First-principles data

| Crystal | Case | Method | Remark | Result |
|---|---|---|---|---|
| interfacial N dangling bond backed by three Ga, with F added, in SiO<sub>2</sub> on the polar faces of GaN | interface 2 (SiO<sub>2</sub> on N-polar GaN(000-1)), 1.0 Å into the GaN | r²SCAN | one site in one model; the site was built around H, so may be tight; a lower structure may be missing; the passivant doesn't stay bonded at the defect; the defect moves or rebonds away from this site; not checked against measurements | binding energy (positive if bound) relative to interstitial F 4.9 Å into the GaN (Fermi level at mid-gap of GaN) 1.36 eV; binding energy (positive if bound) relative to interstitial F 4.9 Å into the GaN (Fermi level at the CBM of GaN) 0.82 eV |
| gallium dangling bond back-bonded to three N atoms with an F atom added, near the interface of Si<sub>3</sub>N<sub>4</sub> on the polar faces of GaN | interface 1 (Si<sub>3</sub>N<sub>4</sub> on Ga-polar GaN(0001)), 0.6 Å into the GaN | HSE | one site in one model; the site was built around H, so may be tight; a lower structure may be missing; the passivant also bonds to other atoms; not checked against measurements | binding energy (positive if bound) relative to interstitial F 4.9 Å into the GaN (Fermi level at mid-gap of GaN) 4.81 eV |